Simulation summary

compound  case  functional  remark  result
a-SiO₂ (4.1 OH/nm²)  reaction O-H* + RuO4 → O-RuO3(OH)* at a full inhibitor layer of (dimethylamino)trimethylsilane (bound by SiMe3(NMe2) + H* → SiC3H9* + C2H7N; 2.8 per nm²), less one molecule per cell,, 1.45 nm² slab cell, gas phase at 10 Pa  transition-state theory on HSE06-D3(BJ)//r²SCAN+rVV10  not checked against measurements; one patch of a glass that a learned potential made; the slab has a lower form; with estimated vibrations  base-10 logarithm of the unimolecular rate constant from the adsorbed state in s⁻¹ at 250 °C -3.4
rearranged form of bare monoclinic HfO2(001), after replacing 2.8 O per nm² by 2 Br each  reaction O(surface) + 2 HBr(g) → 2 Br(surface) + H2O(g), 1.05 nm² cell  HSE06//r²SCAN+rVV10  not checked against measurements; a rebuilt layer, which a real surface needn't reach  mean differential reaction energy over the range from zero to this coverage -1.56 eV; avg. reaction energy, initial coverage 0.9 nm⁻², final coverage as stated -1.03 eV